First-principles data

PBE+D3(BJ) run on fluorite-type lutetium dihydride (Fm-3m) finished: density of states N(E) averaged over approximately EF ± 0.4 eV = 0.194 states/eV per atom
r²SCAN+D3(BJ)-ATM run on Mo3Al8 (C2/m), neutral aluminum vacancy (VAl) (site 1 of 4), supercell size: 33 atoms finished: density of states N(E) averaged over approximately EF ± 0.4 eV = 0.324 states/eV per atom
GGA-PBE run on YZn5 (P6/mmm) finished: density of states N(E) averaged over approximately EF ± 0.4 eV = 0.342 states/eV per atom
r²SCAN run on Ga3Te4 (I41/amd) finished: density of states N(E) averaged over approximately EF ± 0.4 eV = 0.273 states/eV per atom
GGA-PBE run on tungsten monophosphide (I41md), selenium incorporated on the phosphorus sublattice (SeP), substitution level 1/18 finished: density of states N(E) averaged over approximately EF ± 0.4 eV = 0.510 states/eV per atom
GGA-PBEsol run on Ga2NAs (R3m), sulfur incorporated on the nitrogen sublattice (SN), 25% S doping finished: density of states N(E) averaged over approximately EF ± 0.4 eV = 0.179 states/eV per atom
LDA run on PtCuAl3 (P3m1), neutral platinum vacancy (VPt), supercell size: 30 atoms finished: density of states N(E) averaged over approximately EF ± 0.4 eV = 0.224 states/eV per atom
PBE+D3(BJ) run on TiSSe (P3m1) finished: density of states N(E) averaged over approximately EF ± 0.4 eV = 0.275 states/eV per atom
GGA-PBEsol run on HfWO5 (Pm) (remark: doubtful: the average over energy may be far from the value at the Fermi level itself, and can even change the other way) finished: density of states N(E) averaged over approximately EF ± 0.4 eV = 0.046 states/eV per atom
GGA-PBE run on ordered Sn0.5Ge0.5 (F-43m), aluminum incorporated on the tin sublattice (AlSn), substitution level 1/16 (remark: doubtful) finished: density of states N(E) averaged over approximately EF ± 0.4 eV = 0.125 states/eV per atom
r²SCAN run on ordered W0.8Mo0.2N (P-6m2), oxygen incorporated on the nitrogen sublattice (ON) (site 1 of 3), substitution level 1/20 (remark: doubtful: the cells may differ in a second way, such as a distortion that only some of them made, so their differences needn't come from the stated change) finished: density of states N(E) averaged over approximately EF ± 0.4 eV = 0.476 states/eV per atom
r²SCAN run on dinickel boride (I4/mcm), phosphorus incorporated on the boron sublattice (PB), substitution level 1/8 finished: density of states N(E) averaged over approximately EF ± 0.4 eV = 0.599 states/eV per atom
rev-vdW-DF2 run on Al4HfZrC5 (R3m), nitrogen incorporated on the carbon sublattice (NC) (site 4 of 5), substitution level 1/15 finished: density of states N(E) averaged over approximately EF ± 0.4 eV = 0.100 states/eV per atom
WC run on Ga3N2P (P63mc) finished: density of states N(E) averaged over approximately EF ± 0.4 eV = 0.067 states/eV per atom
GGA-PBEsol run on elemental antimony (C2/m), substitutional germanium (GeSb), +0.75% equibiaxial strain parallel to (11-20), Ge doping level 6.25% (remark: doubtful) finished: density of states N(E) averaged over approximately EF ± 0.4 eV = 0.250 states/eV per atom
LDA run on cobalt metal (Fm-3m), substitutional palladium (PdCo), substitution level 1/27 finished: density of states N(E) averaged over approximately EF ± 0.4 eV = 1.265 states/eV per atom, spin polarization near the Fermi level = -43.65 %, total magnetic moment per cell = 41.08 μB, largest local magnetic moment (spin contribution) = 1.611 μB
LDA run on VMoS2Se2 (P3m1), arsenic incorporated on the sulfur sublattice (As_S) (next to 3 Mo), substitution level 1/8 finished: density of states N(E) averaged over approximately EF ± 0.4 eV = 0.466 states/eV per atom, spin polarization near the Fermi level = -13.23 %, total magnetic moment per cell = 2.464 μB, largest local magnetic moment (spin contribution) = 0.646 μB
GGA-PBEsol run on BeFeCo2 (Fm-3m) (remark: doubtful) finished: density of states N(E) averaged over approximately EF ± 0.4 eV = 0.574 states/eV per atom, spin polarization near the Fermi level = -7.38 %, intraband plasma frequency ωp (isotropic average) = 4.009 eV, direction-averaged resistivity scaling figure of merit (ρ0λ) = 10.86 10⁻¹⁶ Ω m², enthalpy of mixing ΔH_mix from the Pm-3m end members BeCo and FeCo = 14.24 meV/atom
GGA-PBEsol run on ordered Hf0.25Zr0.75N (R-3m), tungsten incorporated on the zirconium sublattice (WZr) (site 2 of 2), substitution level 1/12 finished: density of states N(E) averaged over approximately EF ± 0.4 eV = 0.315 states/eV per atom
RPBE run on FePtNi (P3m1), copper incorporated on the platinum sublattice (CuPt), 25% Cu doping finished: density of states N(E) averaged over approximately EF ± 0.4 eV = 0.921 states/eV per atom, spin polarization near the Fermi level = -50.18 %, total magnetic moment per cell = 14.14 μB, largest local magnetic moment (spin contribution) = 2.742 μB
r²SCAN run on Pd2Ge (P31m), Ga substituting for Ge (site 1 of 2), 1 in 9 finished: density of states N(E) averaged over approximately EF ± 0.4 eV = 0.253 states/eV per atom
GGA-PBE run on MnB2 (P6/mmm), neutral Mn-on-B antisite, 24-atom cell finished: density of states N(E) averaged over approximately EF ± 0.4 eV = 0.401 states/eV per atom, spin polarization near the Fermi level = 1.35 %, total magnetic moment per cell = 3.745 μB, largest local magnetic moment (spin contribution) = 2.261 μB
LDA run on PbCdTe2 (R-3m), neutral native lead interstitial (Pb_i), supercell size: 28 atoms (remark: doubtful) finished: density of states N(E) averaged over approximately EF ± 0.4 eV = 0.233 states/eV per atom
GGA-PBE run on theta-TaN (P-6m2), S substituting for N, 1 in 18 finished: density of states N(E) averaged over approximately EF ± 0.4 eV = 0.082 states/eV per atom